{"formula": "amorphous ternary oxide containing indium and zinc in a mole ratio of 2 to 1", "case": "In atom (bonded to 6 O; 2.61 Å from the defect) at interstitial H (charge +1; as a hydroxyl; nearest metals Zn at 2.4 Å, Zn at 2.5 Å, In at 2.6 Å, Zn at 2.6 Å and Zn at 3.0 Å)", "xc": "LAK on r2SCAN geometries", "remark": "such values missed their lab check, which had only other elements; a learned potential made the glass; the sign means little, as η is near 1", "C_Q(¹¹⁵In) [MHz]": 126}
{"formula": "As dangling bond (backed by one Al, one Ga and one In) with added S near the interface of Al2O3 on As-terminated In0.5Ga0.5As(001)", "case": "0.8 Å into the In0.5Ga0.5As from interface 2, the lower As-terminated (001) face of In0.5Ga0.5As against Al2O3", "xc": "r²SCAN", "remark": "one site in one model; the carrier is trapped on other atoms nearby; the site was built around H, so may be tight; a lower structure may be missing; the passivant also bonds to other atoms; not checked against measurements", "Eb(S) at constant q = 0 (vs. free S atom, Eb > 0 means bound) [eV]": 3.68}
{"formula": "gas-phase protolysis Cu(P(CH3)3)Cp + N2H4 → Cu(P(CH3)3)(NH2NH) + CpH", "xc": "ωB97X-D3(BJ)", "length of the newly formed Cu–N bond in the first product [Å]": 1.83, "MBO(Cu–N) for the new bond in the first product": 0.94, "partial atomic charge (Hirshfeld) on Cu in product 1 [e]": 0.23, "H–C internuclear separation for the new bond in the second-listed product [Å]": 1.11, "Mayer bond order (MBO) of the newly formed H–C bond in the second product": 0.92}
{"formula": "bare Ru(0001)", "case": "band of the skeletal bend at Si bonded to three C and three Ru (mixed with the symmetric Ru-Si stretch of Si bonded to three C and three Ru; Ru-C stretch of CH3 bonded to Ru and Si; one mode per cell) at the reacting site after the step SiHMe3 → SiMe3* + H*, 1.0 nm² cell", "xc": "rev-vdW-DF2", "remark": "not checked against measurements; the product may have lower forms", "absolute IR intensity A per cell (E-field perpendicular to the surface) [km/mol]": 6.1}
{"formula": "GaF3(01-12) with one added GaF3 unit", "case": "ligand transfer F* + Si(CH3)4 → CH3* + SiF(CH3)3, which hands CH3 to the added Ga atom (originally bonded to 6 F), 2.01 nm² cell", "xc": "RPBE//r2SCAN+rVV10", "remark": "not checked against measurements; a surface atom is also pulled from its site; the product has a lower form", "reaction energy from the separated reactants to the separated products [eV]": -1.36, "reaction energy of the product desorption step [eV]": 0.03}
{"formula": "low-cristobalite SiO2 (101) facet terminated by single silanols at 4.9/nm²", "case": "O atom (in C2CoNO3; bonded to C; one of 2 alike) of the adsorbed product of the step Co(CO)3(NO) → Co(CO)2(NO)* + CO, coverage 0.61 per nm²", "xc": "HSE06 ΔSCF on r2SCAN+rVV10 geometries", "remark": "its lab check passed, but had no case like this; the product may have lower forms", "O 1s BE (vs. E_vac of the adsorbate-free surface, one-point calibration to experiment) [eV]": 539.25, "ΔBE(O 1s) vs. the substrate peak [eV]": 1.30}
{"formula": "monoclinic hafnia", "case": "Sn_Hf–N_i pair, charge 0, spin 1/2, about C1 symmetry, nucleus: N with 1 O at 1.32 Å, 1 Sn at 2.09 Å and 2 Hf at 2.25 to 2.41 Å, part of the defect and with the most spin", "xc": "HSE", "remark": "the sign means little, as η is near 1", "¹⁴N quadrupole coupling constant e²qQ/h [MHz]": 3.92, "asymmetry parameter η": 0.96}
{"formula": "slab of Si(110) whose top-layer atoms are each capped with one H", "case": "etch step Cl2(g) → Cl (on a further Si) + Cl (on the site's own Si and its neighbour Si), with the surface's Si-Si and Si-Si parted (the first reaction of Cl2 near the Si-Si back bond of (*Si)(*SiH)2SiCl), 1.25 nm² cell", "xc": "rev-vdW-DF2//r2SCAN+rVV10", "remark": "r2SCAN+rVV10 missed its lab check on barriers; a lower path may exist; another bond may react more easily", "forward barrier from the adsorbed state [eV]": 0.54, "TS energy relative to isolated reactants [eV]": 0.31, "reverse barrier [eV]": 0.89, "overall activation barrier ΔE‡ (largest uphill difference between any state and a subsequent one) [eV]": 0.54}
{"formula": "A-type lanthana", "case": "N_O–Si_La pair, charge 0, at a 4-fold site of O, C1 but nearly Cs symmetry, local vibrational mode: the 4th highest of 5, mainly a stretch of O-Si", "xc": "r²SCAN", "remark": "its lab check passed, but had no case like this", "harmonic vibrational wavenumber [cm⁻¹]": 712, "harmonic frequency with the defect's ²⁸Si replaced by ³⁰Si [cm⁻¹]": 702, "localised-mode wavenumber in the harmonic approximation for ¹⁵N rather than ¹⁴N on the defect's N site [cm⁻¹]": 711, "harmonic LVM frequency with one ¹⁶O located 1.70 Å from the defect Si replaced by ¹⁸O [cm⁻¹]": 693}
{"formula": "wurtzite aluminum nitride", "sg": "P6_3mc", "case": "point defect C_Al, net spin 0 μB at charge +1 and 1 μB at charge 0", "xc": "HISS", "remark": "such values missed their lab check", "structural relaxation energy of the q = +1 state from the atomic positions of the q = 0 state [eV]": 1.43}
{"formula": "amorphous In-Zn oxide (In:Zn = 1:3)", "case": "O atom (neighbours Zn at 1.96 Å (which has 4 O), Zn at 2.02 Å (3 O), Zn at 2.09 Å (4 O), In at 2.23 Å (6 O); 2.58 Å from the defect) at interstitial H (charge -1; as H on metal; nearest metals Zn at 1.6 Å, Zn at 1.7 Å, Zn at 2.7 Å, In at 2.9 Å and Zn at 3.2 Å)", "xc": "HSE06 ΔSCF on r2SCAN geometries", "remark": "not checked against measurements; a learned potential made the glass; usually not the lowest form at this charge; includes a lasting rearrangement of the glass; without the cell's charged background, about 0.2 eV higher per unit of positive charge", "O 1s XPS binding energy shift vs. the mean over O atoms in the defect-free film [eV]": -0.35}
{"formula": "wurtzite gallium nitride", "sg": "P6_3mc", "case": "Sc_Ga–Si_Ga pair, charge +1, C1 symmetry, local vibrational mode: the 7th highest of 7, in a phonon gap", "xc": "r²SCAN", "remark": "its lab check passed, but had no case like this", "change in harmonic wavenumber when the defect's silicon-28 atom is replaced by silicon-30 [cm⁻¹]": -5.5}
{"formula": "the gas-phase dissociation SbH2(NiPr2)⁺ → SbH(NiPr2) + H⁺", "xc": "ωB97M-V//ωB97X-D3(BJ)", "remark": "not checked against measurements; the ion is at best metastable", "energy of dissociation at 0 K [eV]": 8.84}
{"formula": "aqueous half-reaction [WOF4(OH)]⁻ + H⁺ + e⁻ → [WOF4(H2O)]⁻", "xc": "r2SCAN-D4/SMD//B3LYP-D4 with no outer waters", "remark": "the same calculation in ωB97M-V/SMD missed its lab check; the method's mean absolute error on like measurements is 0.26 V", "standard potential E° vs. SHE [V]": -0.69}
{"formula": "a free-standing (001) film of 6 cation layers cut from antipolar orthorhombic (Pbca) Hf0.5Zr0.5O2", "case": "indexed on a 10.0 × 5.2 × 5.1 Å cell, Hf and Zr in alternate planes, bare, doped with 2 N for O and 1 O vacancy per 53 Å² cell, dopants in the second cation layer", "xc": "PBEsol on r2SCAN+rVV10 geometries", "remark": "the same calculation in r2SCAN+rVV10 missed its lab check; includes a lasting rearrangement of the host; includes a move of the O vacancy to the surface; the doped film is only metastable with the dopants in the middle; includes a lasting rearrangement of the host with the dopants in the middle; includes a rearrangement of a face with the dopants in the middle", "dopant segregation energy ΔE_seg from the middle of the film (negative when favoured) [eV per N]": -0.331}
{"formula": "clean MgO(100) surface", "case": "surface O atom (bonded to 4 Mg, and to C of the adsorbate; 0.5 Å above the adsorbate-free surface's top heavy atom) beside intact adsorbed hexafluoroacetylacetone (enol), coverage 0.71 per nm²", "xc": "r2SCAN+rVV10", "remark": "at best metastable, as a reacted form is lower; a bond of the surface opens", "shortest O–Mg bond [Å]": 2.20, "longest O–Mg bond [Å]": 2.33, "substrate–adsorbate bond distance d(O–C) [Å]": 1.45}